Calculations on MgZrSb$_2$ [P$\bar{3}$m1] with PBEsol yield a DOS near E$_F$ (about ±0.4 eV) of 0.363 states/eV per atom.